Relaxed structures from a DFT study of interstitial O at the As core of the Frank partial of vacancy type in GaAs (F-43m)

They can include metastable forms and reference structures, such as a clean host or a free molecule. Learned potentials proposed many of the starting structures, and made any amorphous part.

The defect in the dipole's cell (As308Ga308O, charge -1, net moment 1 μB), relaxed in r2SCAN:
617
Lattice="21.3215 -21.2769 -1.8854 20.0624 21.2769 1.9412 0 0 16.0337" pbc="T T T"
Ga 26.285 -11.027 0.033
As 26.289 -8.571 0.035
Ga 28.537 -7.604 0.011
As 33.069 -7.441 0.035
Ga 7.865 -6.659 0.042
As 28.51 -5.197 0.024
Ga 24.006 -4.539 0.044
As 7.916 -4.198 0.028
Ga 30.555 -3.875 0.037
Ga 10.305 -3.718 -0.049
Ga 3.351 -2.968 0.026
As 24.102 -2.106 0.044
Ga 29.54 -1.694 0.036
Ga 26.363 -1.221 0.025
As 3.474 -0.478 0.031
As 19.107 -18.344 0.09
Ga 21.496 -17.582 0.094
As 21.585 -15.118 0.072
Ga 23.943 -14.337 0.063
Ga 16.948 -14.103 0.077
As 23.97 -11.872 0.051
As 17.003 -11.639 0.071
Ga 19.348 -10.949 0.065
Ga 12.436 -10.423 0.071
As 19.38 -8.5 0.064
As 12.456 -7.979 0.077
Ga 21.7 -7.753 0.054
Ga 14.818 -7.399 0.055
Ga 35.275 -6.256 0.053
As 21.708 -5.308 0.056
As 14.853 -4.97 0.056
Ga 17.194 -4.333 0.064
As 35.28 -3.731 0.051
Ga 37.639 -2.851 0.056
As 17.257 -1.915 0.085
Ga 19.564 -1.175 0.067
Ga 12.695 -0.61 0.104
As 37.708 -0.355 0.051
Ga 14.949 2.106 0.224
As 12.592 1.734 0.845
Ga 9.47 7.615 1.815
As 14.102 7.665 1.927
As 9.527 10.066 1.885
Ga 11.688 11.35 1.917
As 27.469 -11.763 2.05
Ga 29.684 -10.601 2.029
As 29.758 -8.141 2.038
Ga 25.149 -7.759 2.043
Ga 31.893 -6.774 2.045
As 25.15 -5.309 2.044
As 11.342 -4.544 2.049
Ga 27.408 -4.38 2.029
As 31.887 -4.265 2.043
As 4.493 -3.856 2.027
Ga 6.881 -3.206 2.041
Ga 34.055 -2.932 2.049
As 27.728 -1.949 2.033
As 7.103 -0.702 2.017
As 34.065 -0.305 2.042
Ga 4.789 0.297 2.007
Ga 31.874 0.993 2.031
As 22.986 1.18 2.048
Ga 25.292 1.954 2.034
As 4.964 2.811 2.014
As 32.157 3.474 2.021
Ga 34.542 4.028 2.024
As 25.299 4.36 2.024
As 18.539 4.521 2.046
Ga 27.645 4.924 2.02
Ga 20.824 5.301 2.028
As 7.349 6.243 1.95
As 34.654 6.512 2.013
As 27.725 7.355 2.005
As 20.845 7.739 1.994
Ga 30.103 7.858 2.006
Ga 23.158 8.475 1.997
Ga 16.344 8.588 1.966
As 30.127 10.311 1.997
As 23.185 10.916 1.982
As 16.31 11.03 1.951
Ga 25.525 11.594 1.988
Ga 18.614 11.866 1.965
As 25.56 14.037 1.976
As 18.636 14.322 1.955
Ga 20.976 15.1 1.965
As 21.041 17.56 1.956
As 22.68 -18.41 2.104
Ga 17.94 -17.492 2.094
As 25.121 -15.148 2.069
As 18.065 -15.014 2.08
Ga 20.426 -14.278 2.078
Ga 27.453 -14.26 2.054
As 20.481 -11.815 2.068
As 13.549 -11.343 2.072
Ga 22.816 -11.043 2.058
Ga 15.899 -10.716 2.074
As 22.842 -8.585 2.055
As 15.922 -8.267 2.076
As 8.964 -7.581 2.053
Ga 18.267 -7.621 2.068
Ga 11.324 -7.001 2.053
As 18.291 -5.185 2.075
Ga 20.603 -4.452 2.062
Ga 13.736 -4.121 2.06
As 20.683 -2.016 2.068
As 13.733 -1.726 2.061
Ga 22.988 -1.246 2.051
Ga 16.095 -1.085 2.076
Ga 38.954 0.452 2.053
As 16.26 1.31 2.095
Ga 18.52 2.091 2.065
Ga 7.346 3.673 2.115
Ga 14.005 5.269 2.134
As 11.584 4.782 2.527
As 12.755 1.501 3.362
As 10.861 6.905 3.668
Ga 12.908 8.292 3.911
As 12.895 10.723 3.926
As 15.15 14.254 3.945
As 17.504 17.599 3.949
Ga 28.511 -7.57 4.034
As 33.075 -7.463 4.044
As 28.496 -5.174 4.042
Ga 24.007 -4.539 4.049
Ga 30.553 -3.871 4.045
As 35.281 -3.735 4.05
Ga 3.361 -2.965 4.029
Ga 29.539 -1.692 4.02
Ga 26.364 -1.225 4.046
As 3.506 -0.48 4.009
Ga 1.17 0.391 4.002
As 30.533 0.502 4.039
Ga 35.36 0.514 4.037
As 26.396 1.154 4.047
Ga 15.037 2.112 4.026
As 8.564 2.596 4.042
As 35.619 3.044 4.032
Ga 3.752 3.644 4.003
As 28.736 4.117 4.044
As 21.913 4.451 4.04
Ga 31.124 4.478 4.038
Ga 24.219 5.19 4.045
As 31.212 6.934 4.017
Ga 33.577 7.478 4.02
As 24.271 7.619 4.002
As 17.442 7.78 3.99
Ga 26.611 8.271 3.988
Ga 19.736 8.584 4
As 26.641 10.702 3.986
As 19.747 11.032 3.976
Ga 29.016 11.242 3.998
Ga 15.135 11.777 3.954
Ga 22.073 11.79 3.983
As 22.115 14.244 3.972
Ga 24.468 14.953 3.981
Ga 17.468 15.13 3.957
Ga 19.875 18.398 3.958
As 19.971 20.876 3.951
As 19.108 -18.346 4.102
Ga 21.496 -17.586 4.108
As 21.583 -15.121 4.085
Ga 23.94 -14.343 4.076
Ga 16.946 -14.107 4.081
As 23.962 -11.876 4.064
As 17.002 -11.643 4.074
Ga 26.271 -11.026 4.053
Ga 19.347 -10.949 4.071
Ga 12.439 -10.393 4.063
As 26.279 -8.568 4.051
As 19.379 -8.5 4.069
As 12.449 -7.944 4.051
Ga 21.7 -7.753 4.06
Ga 14.809 -7.362 4.084
Ga 7.861 -6.647 4.059
Ga 35.276 -6.262 4.059
As 21.709 -5.309 4.062
As 14.827 -4.926 4.102
Ga 17.177 -4.321 4.079
As 7.902 -4.186 4.06
Ga 10.264 -3.618 4.1
Ga 37.64 -2.851 4.063
As 24.101 -2.107 4.055
As 17.234 -1.903 4.079
Ga 19.546 -1.167 4.064
Ga 12.663 -0.797 4.077
As 37.709 -0.355 4.054
Ga 8.297 0.067 4.061
As 19.557 1.264 4.097
Ga 21.855 2.017 4.053
As 15.18 4.507 4.091
Ga 17.436 5.346 4.05
Ga 11.041 3.095 4.221
As 10.341 -1.243 4.621
Ga 28.611 1.828 4.801
Ga 9.566 7.33 5.794
As 9.6 9.883 5.836
As 7.356 6.145 5.898
As 13.998 7.527 5.943
Ga 11.687 11.316 5.929
Ga 27.502 -14.312 6.045
As 27.49 -11.8 6.036
Ga 29.717 -10.661 5.959
As 29.774 -8.182 6.006
Ga 31.892 -6.777 6.04
Ga 27.405 -4.367 6.047
As 31.889 -4.264 6.047
As 4.489 -3.846 6.039
As 27.744 -1.941 6.047
As 34.126 -0.336 6.048
Ga 4.721 0.314 6.029
Ga 31.934 0.873 6.039
Ga 25.219 1.914 6.042
As 4.963 2.81 6
As 32.154 3.411 6.029
Ga 7.389 3.583 6.021
Ga 34.527 4.019 6.034
As 25.342 4.342 6.03
Ga 27.671 5.061 6.026
Ga 20.807 5.29 6.046
As 34.651 6.505 6.025
As 27.711 7.456 6.012
As 20.858 7.732 6.001
Ga 30.108 7.882 6.015
Ga 16.252 8.516 5.983
Ga 23.168 8.478 6.005
As 30.135 10.332 6.007
As 23.188 10.918 5.99
As 16.284 10.981 5.964
Ga 25.532 11.58 5.996
Ga 18.593 11.843 5.976
As 25.562 14.029 5.988
As 18.628 14.306 5.964
Ga 20.972 15.094 5.973
As 21.046 17.556 5.962
As 22.696 -18.41 6.113
Ga 17.935 -17.492 6.1
As 25.142 -15.151 6.074
As 18.061 -15.012 6.088
Ga 20.42 -14.277 6.084
As 20.477 -11.813 6.076
As 13.541 -11.323 6.075
Ga 22.81 -11.04 6.066
Ga 15.898 -10.727 6.077
As 22.838 -8.581 6.064
As 15.923 -8.283 6.074
Ga 25.142 -7.748 6.051
As 8.979 -7.576 6.061
Ga 18.265 -7.625 6.074
Ga 11.359 -7.049 6.071
As 25.147 -5.3 6.054
As 18.286 -5.191 6.077
As 11.375 -4.622 6.071
Ga 20.598 -4.458 6.066
Ga 13.71 -3.978 6.098
Ga 6.865 -3.148 6.06
Ga 34.071 -2.949 6.055
As 20.659 -2.025 6.07
As 13.789 -1.533 6.147
Ga 22.968 -1.256 6.057
Ga 16.147 -1.039 6.09
As 6.998 -0.623 6.076
Ga 38.961 0.45 6.059
As 22.941 1.17 6.054
As 16.043 1.369 6.139
Ga 18.375 2.105 6.084
As 18.509 4.533 6.075
Ga 13.898 5.074 6.074
As 12.108 3.434 6.369
Ga 28.612 1.83 7.274
As 10.382 -1.185 7.521
As 10.712 6.855 7.848
Ga 12.83 8.2 7.939
As 12.876 10.664 7.937
Ga 26.282 -11.024 8.035
As 26.287 -8.568 8.044
Ga 28.534 -7.603 8.02
As 33.07 -7.451 8.049
As 28.509 -5.196 8.037
Ga 10.28 -3.578 8.029
Ga 3.363 -2.959 8.043
Ga 26.361 -1.22 8.04
Ga 8.377 0.171 8.043
Ga 1.173 0.392 8.029
As 30.532 0.502 8.038
As 26.398 1.159 8.036
As 35.617 3.041 8.037
Ga 3.779 3.646 8.003
As 28.736 4.123 8.013
As 21.923 4.45 8.043
Ga 31.125 4.479 8.018
Ga 24.225 5.191 8.017
As 31.213 6.935 8.017
Ga 33.574 7.491 8.022
As 24.271 7.621 8.014
As 17.45 7.782 7.985
Ga 26.611 8.273 8.033
Ga 19.743 8.585 7.994
As 26.642 10.705 8.012
As 19.752 11.033 7.982
Ga 29.015 11.25 8.009
Ga 15.111 11.757 7.959
Ga 22.077 11.794 7.99
As 15.143 14.244 7.953
As 22.117 14.249 7.98
Ga 24.47 14.962 7.985
Ga 17.464 15.126 7.964
As 17.505 17.598 7.956
Ga 19.881 18.399 7.964
As 19.992 20.877 7.957
As 19.105 -18.345 8.105
Ga 21.493 -17.582 8.106
As 21.584 -15.118 8.086
Ga 23.941 -14.339 8.072
Ga 16.948 -14.102 8.091
As 23.969 -11.873 8.063
As 17.003 -11.638 8.084
Ga 19.347 -10.948 8.08
Ga 12.432 -10.401 8.085
As 19.379 -8.499 8.077
As 12.446 -7.95 8.091
Ga 21.699 -7.752 8.069
Ga 14.81 -7.38 8.071
Ga 7.87 -6.636 8.057
Ga 35.274 -6.261 8.068
As 21.707 -5.307 8.069
As 14.836 -4.949 8.066
Ga 24.004 -4.538 8.059
Ga 17.181 -4.323 8.081
As 7.921 -4.172 8.05
Ga 30.554 -3.874 8.05
As 35.28 -3.734 8.067
Ga 37.64 -2.853 8.071
As 24.1 -2.105 8.057
As 17.234 -1.905 8.098
Ga 29.54 -1.694 8.051
Ga 19.548 -1.172 8.082
As 3.508 -0.474 8.052
As 37.709 -0.357 8.064
Ga 35.36 0.512 8.06
As 19.562 1.259 8.056
Ga 21.858 2.016 8.058
As 8.593 2.814 8.057
As 15.112 4.525 8.12
Ga 17.386 5.351 8.082
Ga 12.65 -0.603 8.194
Ga 14.946 2.121 8.244
Ga 10.729 4.331 8.16
As 12.604 1.752 8.926
Ga 9.477 7.569 9.804
As 14.093 7.656 9.945
As 9.535 10.032 9.893
Ga 11.686 11.336 9.929
Ga 27.446 -14.249 10.028
As 27.466 -11.755 10.046
Ga 29.683 -10.6 10.021
As 29.757 -8.141 10.044
Ga 27.408 -4.379 10.042
Ga 6.892 -3.174 10.05
As 27.728 -1.949 10.046
Ga 31.874 0.993 10.046
As 4.968 2.812 10.028
As 32.157 3.474 10.037
Ga 7.381 3.599 10.04
Ga 34.542 4.027 10.039
As 25.301 4.361 10.041
Ga 27.646 4.926 10.037
Ga 20.823 5.303 10.045
As 7.361 6.188 9.959
As 34.655 6.511 10.026
As 27.727 7.358 10.021
As 20.847 7.742 10.01
Ga 30.106 7.862 10.023
Ga 23.16 8.48 10.014
Ga 16.337 8.583 9.982
As 30.128 10.315 10.013
As 23.189 10.922 9.999
As 16.308 11.026 9.968
Ga 25.53 11.604 10.004
Ga 18.614 11.865 9.981
As 25.567 14.05 9.994
As 18.639 14.322 9.972
Ga 20.98 15.103 9.981
As 21.049 17.563 9.974
As 22.673 -18.408 10.117
Ga 17.939 -17.492 10.109
As 25.117 -15.144 10.081
As 18.065 -15.014 10.095
Ga 20.426 -14.278 10.092
As 20.481 -11.815 10.082
As 13.551 -11.345 10.077
Ga 22.816 -11.043 10.07
Ga 15.901 -10.716 10.086
As 22.842 -8.585 10.069
As 15.924 -8.267 10.084
Ga 25.149 -7.759 10.054
As 8.967 -7.579 10.064
Ga 18.269 -7.621 10.081
Ga 11.322 -6.985 10.079
Ga 31.892 -6.774 10.054
As 25.15 -5.309 10.058
As 18.292 -5.185 10.083
As 11.337 -4.519 10.085
Ga 20.604 -4.452 10.075
As 31.887 -4.265 10.056
Ga 13.736 -4.117 10.086
As 4.502 -3.842 10.05
Ga 34.055 -2.932 10.063
As 20.684 -2.016 10.076
As 13.738 -1.721 10.117
Ga 22.989 -1.246 10.065
Ga 16.1 -1.081 10.11
As 7.129 -0.658 10.069
As 34.065 -0.306 10.056
Ga 4.795 0.304 10.054
Ga 38.954 0.452 10.064
As 22.986 1.18 10.063
As 16.255 1.315 10.116
Ga 25.293 1.955 10.05
Ga 18.518 2.093 10.084
As 18.537 4.524 10.063
Ga 13.991 5.259 10.147
As 11.568 4.739 10.556
As 12.74 1.497 11.435
As 10.855 6.889 11.682
Ga 12.902 8.284 11.928
As 12.893 10.718 11.942
Ga 28.512 -7.571 12.043
Ga 3.35 -2.968 12.045
Ga 29.538 -1.693 12.036
As 3.477 -0.481 12.024
Ga 1.15 0.394 12.017
As 35.618 3.044 12.047
Ga 3.743 3.649 12.005
As 31.213 6.933 12.032
Ga 33.578 7.475 12.031
As 24.272 7.62 12.018
As 17.44 7.779 12.005
Ga 26.612 8.273 12.004
Ga 19.735 8.584 12.015
As 26.643 10.704 12.002
As 19.749 11.033 11.992
Ga 29.019 11.244 12.013
Ga 15.133 11.773 11.97
Ga 22.075 11.794 12
As 22.12 14.25 11.989
As 15.149 14.252 11.96
Ga 24.475 14.964 11.999
Ga 17.468 15.129 11.972
As 17.503 17.598 11.964
Ga 19.874 18.397 11.972
As 19.971 20.875 11.96
As 19.106 -18.344 12.118
Ga 21.495 -17.583 12.123
As 21.582 -15.119 12.101
Ga 23.938 -14.339 12.088
Ga 16.947 -14.109 12.097
As 23.962 -11.873 12.079
As 17.004 -11.645 12.087
Ga 19.349 -10.951 12.087
Ga 26.271 -11.024 12.059
Ga 12.445 -10.415 12.07
As 26.28 -8.567 12.063
As 19.382 -8.502 12.083
As 12.462 -7.972 12.05
Ga 21.703 -7.755 12.075
As 33.073 -7.454 12.058
Ga 14.819 -7.378 12.099
Ga 7.864 -6.658 12.069
Ga 35.276 -6.259 12.073
As 21.711 -5.31 12.076
As 28.496 -5.174 12.055
As 14.846 -4.944 12.108
Ga 24.01 -4.542 12.065
Ga 17.192 -4.329 12.094
As 7.906 -4.193 12.067
Ga 30.553 -3.872 12.059
As 35.28 -3.732 12.065
Ga 37.638 -2.85 12.078
As 24.103 -2.109 12.069
As 17.259 -1.911 12.093
Ga 19.565 -1.168 12.079
Ga 26.366 -1.226 12.061
As 37.707 -0.354 12.067
As 30.534 0.501 12.056
Ga 35.359 0.514 12.051
As 26.397 1.153 12.063
As 19.562 1.263 12.111
Ga 21.858 2.018 12.069
Ga 15.04 2.109 12.055
As 8.559 2.595 12.073
As 28.737 4.116 12.06
As 15.167 4.505 12.11
As 21.914 4.452 12.056
Ga 31.124 4.477 12.054
Ga 24.219 5.192 12.061
Ga 17.428 5.344 12.066
Ga 10.279 -3.677 12.173
Ga 12.708 -0.802 12.158
Ga 8.248 0.075 12.179
Ga 11.032 3.104 12.3
As 10.36 -1.272 12.828
Ga 28.612 1.827 12.817
Ga 9.555 7.37 13.784
As 9.591 9.912 13.843
Ga 7.331 3.684 13.949
As 7.329 6.216 13.895
Ga 11.686 11.328 13.939
Ga 29.715 -10.646 13.976
As 29.771 -8.17 14.022
Ga 4.663 0.32 14.044
As 4.942 2.816 14.01
As 32.155 3.41 14.046
Ga 34.528 4.018 14.049
As 25.342 4.341 14.046
Ga 27.671 5.059 14.042
As 34.652 6.504 14.038
As 14.003 7.532 13.96
As 27.711 7.454 14.028
As 20.857 7.732 14.016
Ga 30.107 7.878 14.03
Ga 16.256 8.518 13.999
Ga 23.168 8.477 14.02
As 30.136 10.327 14.021
As 23.187 10.917 14.006
As 16.285 10.982 13.98
Ga 25.532 11.577 14.012
Ga 18.593 11.843 13.992
As 25.563 14.027 14.005
As 18.626 14.305 13.98
Ga 20.969 15.092 13.988
As 21.038 17.555 13.979
As 22.693 -18.407 14.13
Ga 17.936 -17.49 14.119
As 25.137 -15.144 14.091
As 18.061 -15.011 14.106
Ga 20.422 -14.276 14.103
Ga 27.484 -14.28 14.064
As 20.478 -11.813 14.094
As 27.485 -11.779 14.053
As 13.544 -11.334 14.09
Ga 22.812 -11.04 14.084
Ga 15.902 -10.736 14.093
As 22.84 -8.581 14.082
As 15.931 -8.294 14.09
Ga 25.146 -7.753 14.07
As 8.976 -7.592 14.075
Ga 18.272 -7.632 14.09
Ga 11.369 -7.135 14.076
Ga 31.891 -6.771 14.056
As 25.149 -5.304 14.072
As 18.296 -5.198 14.093
As 11.424 -4.722 14.069
Ga 20.606 -4.461 14.083
Ga 27.406 -4.371 14.064
As 31.888 -4.259 14.064
Ga 13.746 -4.025 14.114
As 4.46 -3.873 14.055
Ga 6.831 -3.215 14.063
Ga 34.071 -2.947 14.072
As 20.671 -2.027 14.087
As 27.745 -1.944 14.064
Ga 22.977 -1.258 14.074
Ga 16.201 -1.039 14.107
As 6.901 -0.701 14.078
As 34.127 -0.335 14.065
Ga 38.951 0.452 14.076
Ga 31.934 0.873 14.056
As 22.944 1.168 14.07
Ga 25.221 1.914 14.058
Ga 18.386 2.105 14.1
As 18.506 4.533 14.09
Ga 13.898 5.081 14.099
Ga 20.805 5.29 14.061
As 13.854 -1.58 14.166
As 16.058 1.365 14.158
As 12.089 3.477 14.441
Ga 28.612 1.829 15.29
As 10.417 -1.332 15.365
As 10.704 6.992 15.861
Ga 8.346 -0.088 15.983
Ga 1.149 0.395 16.045
O 9.11 1.587 15.969
Ga 3.774 3.653 16.024
As 28.735 4.122 16.03
Ga 31.124 4.478 16.035
Ga 24.224 5.189 16.033
As 31.213 6.933 16.034
Ga 33.575 7.484 16.038
As 24.269 7.618 16.03
As 17.449 7.777 16.001
Ga 12.86 8.245 15.955
Ga 26.609 8.267 16.049
Ga 19.741 8.58 16.01
As 12.879 10.695 15.953
As 26.638 10.697 16.028
As 19.747 11.027 15.998
Ga 29.012 11.235 16.025
Ga 15.118 11.769 15.975
Ga 22.071 11.785 16.007
As 22.106 14.237 15.996
As 15.143 14.252 15.969
Ga 24.456 14.94 16.002
Ga 17.464 15.129 15.98
As 17.501 17.6 15.972
Ga 19.874 18.4 15.981
As 19.977 20.878 15.972
As 30.533 0.501 16.055
Ga 35.36 0.513 16.08
As 26.398 1.158 16.053
As 19.569 1.256 16.073
Ga 21.862 2.015 16.074
As 35.617 3.043 16.055
As 8.565 3.267 16.061
As 21.922 4.449 16.058
As 15.114 4.515 16.141
Ga 17.385 5.345 16.1
Ga 10.747 4.559 16.16
